the unimolecular decomposition of the free GeClI$_3$ cation to Cl + GeI$_3$⁺ was studied in ωB97M-V//ωB97X-D3(BJ) (remark: not checked against measurements), where its energy of dissociation at 0 K equals 1.81 eV.
the gas-phase dissociation MoF3Cl⁻ → MoF3 + Cl⁻ was studied in ωB97M-V//ωB97X-D3(BJ) (remark: not checked against measurements), where its energy of dissociation at 0 K equals 2.19 eV.
the gas-phase dissociation WMe4⁺ → WMe3 + CH3⁺ was studied in ωB97M-V//ωB97X-D3(BJ) (remark: not checked against measurements), where its energy of dissociation at 0 K equals 6.13 eV.
bond cleavage in isolated AlH(OH)$_2$⁻ giving AlH(OH) + OH⁻ was studied in ωB97M-V//ωB97X-D3(BJ) (remark: not checked against measurements; the ion is at best metastable), where its energy of dissociation at 0 K equals 3.73 eV.
Within ωB97M-V//ωB97X-D3(BJ), the gas-phase dissociation GeH3(NHtBu)⁺ → GeH3⁺ + NHtBu (remark: not checked against measurements) is found to have an energy of dissociation at 0 K of 3.20 eV.
the unimolecular decomposition of the free AsF$_3$ cation to F + AsF$_2$⁺ was studied in ωB97M-V//ωB97X-D3(BJ) (remark: not checked against measurements), where its energy of dissociation at 0 K equals 1.66 eV.
Within ωB97M-V//ωB97X-D3(BJ), bond cleavage in isolated Te(OH)$_2$⁻ giving Te(OH) + OH⁻ (remark: not checked against measurements) is found to have an energy of dissociation at 0 K of 2.10 eV.
the gas-phase dissociation SiH2Ph⁺ → SiH2 + Ph⁺ was studied in ωB97M-V//ωB97X-D3(BJ) (remark: not checked against measurements), where its energy of dissociation at 0 K equals 4.56 eV.